Computed values

Within DD-PBE0 on HSE06 geometries, Ga on Si's site next to Pt on Si's site in diamond cubic Si in Fd-3m (charge 0, spin 1/2, about Cs symmetry, nucleus: Pt with 3 Si at 2.33 to 2.35 Å and 1 Ga at 2.50 Å, part of the defect and with the most spin) (remark: transition-metal guests' couplings missed their lab check; much of the isotropic part may be the PAW potential's error; the orbital term is left out, and may be large) is found to have a ¹⁹⁵Pt isotropic hyperfine constant of -232 MHz. Pt on Ga's site in wurtzite GaN in P63mc (charge +1, spin 1, about Cs symmetry, nucleus: Pt with 4 N at 1.99 to 2.11 Å, part of the defect and with the most spin) was studied in PBEsol on HSE06 geometries (remark: transition-metal guests' couplings missed their lab check; the ground state is unsure; much of the isotropic part may be the PAW potential's error; the orbital term is left out, and may be large), where its ¹⁹⁵Pt isotropic hyperfine constant equals -570 MHz. Pt on a lattice site (PtC) in diamond (carbon) (charge -1, spin 3/2, about Td symmetry, nucleus: Pt with 4 C at 1.88 Å, part of the defect and with the most spin) was studied in PBEsol on HSE06 geometries (remark: transition-metal guests' couplings missed their lab check; much of the isotropic part may be the PAW potential's error; the orbital term is left out, and may be large), where its ¹⁹⁵Pt isotropic hyperfine constant equals -295 MHz. Within hybrid DFT (HSE06), Pt on Mg's site in MgO in Fm-3m (charge -1, spin 1/2, about D4h symmetry, nucleus: Pt with 6 O at 2.24 to 2.45 Å, part of the defect and with the most spin) (remark: transition-metal guests' couplings missed their lab check; much of the isotropic part may be the PAW potential's error; the orbital term is left out, and may be large) is found to have a ¹⁹⁵Pt isotropic hyperfine constant of -2606 MHz.